## reaction Ru(CH2CHCHCH2)(PhEt)* + O* → Ru(CH2CHCHCH2)* + cyclo[C(CH2CH3)CH(O)CHCHCHCH]* on Ru(10-15), PhEt: ethylbenzene
r²SCAN+rVV10//rev-vdW-DF2 results
remark: this method puts whole depositions too far uphill
reaction energy relative to isolated adsorbed species, without coadsorbate interactions: -0.28 eV

## elementary step CH3CO* + * → CH3C* + O* on Rh(211)
rev-vdW-DF2 results
remark: not checked against measurements
reaction energy relative to isolated adsorbed species, without coadsorbate interactions: -0.20 eV

## amorphous SiO2 with 4.1 OH per 100 Å² of surface, reaction O-H* + Ru(PhEt)(Et-chd) → O-Ru(PhEt)(Et-chd·H)* (Ru(PhEt)(Et-chd) = (1-ethyl-1,4-cyclohexadiene)(ethylbenzene)ruthenium) at a full inhibitor layer of bis(dimethylamino)dimethylsilane (bound by SiMe2(NMe2)2 + H* → SiC4H12N* + C2H7N; 2.1 per nm²), less one molecule per cell,, slab cell with a surface area of 1.45 nm²
HSE06-D3(BJ)//r²SCAN+rVV10 results
remark: not checked against measurements; one patch of a glass that a learned potential made; the reference layer relaxed to a lower form; the slab has a lower form
adsorbed-product state energy with respect to the isolated reactants: 0.05 eV

## the reaction cyclo[CH2CH2CH2CH2CH2]* → cyclo[CH2CH2CH2CH2CH]* + H* on Mo(111)
optB88-vdW//rev-vdW-DF2 results
remark: not checked against measurements
reaction energy relative to isolated adsorbed species, without coadsorbate interactions: -0.27 eV

## reaction WO(Cp)* → W(Cp)* + O* on W(110)
r²SCAN+rVV10//rev-vdW-DF2 results
remark: this method puts whole depositions too far uphill
reaction energy relative to isolated adsorbed species, without coadsorbate interactions: -0.24 eV

## amorphous Al2O3 with 7.2 OH per 100 Å² of surface, reaction O-H* + MoO2Cl2 → O-MoO2Cl* + HCl at a full inhibitor layer of butyltrihydroxysilane (bound by Si(nBu)(OH)3 + OH* → SiC4H11O3* + H2O; 3.6 per nm²), slab cell with a surface area of 1.11 nm²
rev-vdW-DF2//r²SCAN+rVV10 results
remark: not checked against measurements; one patch of a glass that a learned potential made; the separated products may be too high; the slab has a lower form
reaction energy including product desorption, relative to the separated reactants: 0.23 eV

## Si0.5Ge0.5(100)-(2×1), with one F on each dimer atom, etch step (*Ge)(*GeF)(*Si)SiF + F2(g) → (*Ge)(*Si)SiF2 + *GeF2 (F2 breaking the Si-Ge dimer bond), Si site with initial d(Si–F) = 1.59 Å, d(Si–Si) = 2.36 Å, d(Si–Ge) = 2.39, 2.47 Å, 1.22 nm² supercell
HSE06-D3(BJ)//r²SCAN+rVV10 results
remark: not checked against measurements; one random arrangement of the alloy
energy of reaction, separated reactants to product: -7.49 eV

## the reaction CH3NH* → CH2NH* + H* on Ir(111)
rev-vdW-DF2 results
remark: not checked against measurements
reaction energy relative to isolated adsorbed species, without coadsorbate interactions: -0.31 eV

## decomposition of surface-bound CH3CCH to surface-bound CH3C and CH on aluminum-terminated Al3Ti(110)
rev-vdW-DF2 results
remark: not checked against measurements
reaction energy relative to isolated adsorbed species, without coadsorbate interactions: 0.34 eV

## the reaction CH2C(CH2)NCHC* → CH2C(CH2)N* + CHC* on Ni-terminated δ-Ni2Si(100) (axes b < a < c)
rev-vdW-DF2 results
remark: not checked against measurements; the surface itself rearranges
reaction energy relative to isolated adsorbed species, without coadsorbate interactions: 0.18 eV

## β-Si3N4(0001) with 6.0 NH2 and 6.0 NH per nm², reaction N-H* + N-SiH2(NEt2)* → (N)2SiH2* + HNEt2 (later ligand exchange; following N-H* + SiH2(NEt2)2 → N-SiH2(NEt2)* + HNEt2; the grafted Si is bonded to one NH of the surface), 1.50 nm² cell
RPBE//r²SCAN+rVV10 results
remark: not checked against measurements
reaction energy including product desorption: 0.08 eV
energy of reaction to the adsorbed products (desorption not included): 0.40 eV
product desorption energy: -0.32 eV

## Si(111) capped by a monolayer of Cl, one on each topmost Si, etch step (*Si)2SiCl2 + F2(g) → (*Si)SiCl2F + *SiF (F2 breaking the Si-Si back bond; once the site has reacted with 1 Cl2), A = 1.15 nm² per surface cell
HSE06-D3(BJ)//r²SCAN+rVV10 results
remark: not checked against measurements; an adsorbed atom starts beneath the surface; includes the strain of a crowded layer; other bonds change too
energy of reaction, separated reactants to product: -7.16 eV